Calculated properties

Calculations on InRhHf$_4$ (P4/mmm, #123) with vdW-DF3-opt2 yield a ΔE$_f$ of -0.40 eV/atom.

With DFT-LDA, we obtain for CaBa$_2$B$_2$Se$_4$S$_2$ (P$\bar{1}$, #2) (remark: doubtful: it includes the strain energy of another functional's geometry) a ΔE$_f$ of -1.24 eV/atom.

Calculations on Zn$_4$CaSe$_5$ (I$\bar{4}$m2, #119) with PET-OMAD-S (machine-learned potential) yield a ΔE$_f$ of -0.85 eV/atom.

Calculations on K$_2$CsAs (Fm$\bar{3}$m, #225) with PBEsol+D3 yield a ΔE$_f$ of -0.49 eV/atom.

With WC, we obtain for PbNb2O6 (C2/m) (remark: doubtful: it includes the strain energy of another functional's geometry) a ΔE$_f$ of -2.44 eV/atom.

Calculations on MoNiF$_6$ (R$\bar{3}$, #148) with WC yield a ΔE$_f$ of -2.12 eV/atom.

With r2SCAN meta-GGA, we obtain for MoSbAs (Cmc2$_1$, #36) a ΔE$_f$ of -0.02 eV/atom.

Calculations on ordered Ga$_{0.5}$Al$_{0.5}$BN$_2$ (Amm2, #38) with r2SCAN meta-GGA yield a ΔE$_f$ of -0.92 eV/atom.

With optB88-vdW, we obtain for Ga$_2$InLuN$_4$ (I$\bar{4}$, #82) a ΔE$_f$ of -0.72 eV/atom.

With r2SCAN meta-GGA, we obtain for ordered Hf$_{0.5}$Zr$_{0.5}$N (I4$_1$/amd, #141) a ΔE$_f$ of -1.91 eV/atom.

With MACE-MPA-0 (machine-learned potential), we obtain for AuPt (R$\bar{3}$m, #166) a ΔE$_f$ of 0.03 eV/atom.

Calculations on Ba3InO (Pm-3m) with SevenNet-0 (machine-learned potential) yield a ΔE$_f$ of -1.30 eV/atom.

With r2SCAN+D3(BJ), we obtain for V6SnGe (Pm-3) a ΔE$_f$ of -0.25 eV/atom.

Calculations on HfGe$_2$N$_4$ (I$\bar{4}$2d, #122) with DFT (PBEsol) yield a ΔE$_f$ of -0.55 eV/atom.

Calculations on ordered CdS$_{0.2}$Te$_{0.8}$ (I$\bar{4}$, #82) with PET-OMAD-S (machine-learned potential) yield a ΔE$_f$ of -0.42 eV/atom.

With HSE06 hybrid DFT, we obtain for InMoTaC (P$\bar{6}$m2, #187) a ΔE$_f$ of -0.27 eV/atom.

Calculations on NbTa$_2$LiO$_8$ (Cm, #8) with r2SCAN+D3(BJ)-ATM (remark: doubtful: it includes the strain energy of another functional's geometry) yield a ΔE$_f$ of -2.90 eV/atom.

With mBEEF, we obtain for Pb$_2$Tl$_2$S$_3$ (C2/m, #12) (remark: doubtful: it includes the strain energy of another functional's geometry) a ΔE$_f$ of -0.46 eV/atom.

With optPBE-vdW, we obtain for InRh$_2$NbTa (Cmcm, #63) a ΔE$_f$ of -0.37 eV/atom.

With r2SCAN-L, we obtain for Al$_3$AuRu$_2$ (Cmmm, #65) (remark: doubtful: it includes the strain energy of another functional's geometry) a ΔE$_f$ of -0.63 eV/atom.

With DFT (PBEsol), we obtain for CuAu-I Ga$_{0.5}$Al$_{0.5}$As a ΔE$_f$ of -0.37 eV/atom.

With r2SCAN+D3(BJ)-ATM, we obtain for Au$_2$WTi$_5$ (P$\bar{4}$m2, #115) a ΔE$_f$ of -0.31 eV/atom.

With DFT (PBEsol), we obtain for ordered CuAl$_{0.5}$In$_{0.5}$W$_2$O$_8$ (C2, #5) a ΔE$_f$ of -1.98 eV/atom.

Calculations on V$_2$CSn MAX phase (P6$_3$/mmc, #194) with SCAN (remark: doubtful: it includes the strain energy of another functional's geometry) yield a ΔE$_f$ of -0.39 eV/atom.

Calculations on Pd3Sn (Pmmn) with HSE06 hybrid DFT yield a ΔE$_f$ of -0.67 eV/atom.

Calculations on TiZrC (C2/m, #12) with DFT (PBEsol) yield a ΔE$_f$ of -0.68 eV/atom.

Calculations on Lu4Te3SeS3 (C2) with DFT-LDA (remark: doubtful: it includes the strain energy of another functional's geometry) yield a ΔE$_f$ of -1.62 eV/atom.

With MACE-MPA-0 (machine-learned potential), we obtain for YGeS (P4/nmm, #129) a ΔE$_f$ of -1.33 eV/atom.

With RPA@r2SCAN, we obtain for WTiCrN$_3$ (P3m1, #156) a ΔE$_f$ of -0.78 eV/atom.

With HSE06 hybrid DFT, we obtain for ThTeF$_2$ (Pmmn, #59) a ΔE$_f$ of -3.17 eV/atom.

Calculations on FeB-type hafnium monosilicide with SCAN (remark: doubtful: it includes the strain energy of another functional's geometry) yield a ΔE$_f$ of -0.81 eV/atom. As measured, it has a formation enthalpy of -142.26 kJ/mol.

Calculations on Bi$_3$Al$_3$Cd$_2$ZnS$_3$ (Cm, #8) with r2SCAN meta-GGA yield a ΔE$_f$ of -0.43 eV/atom.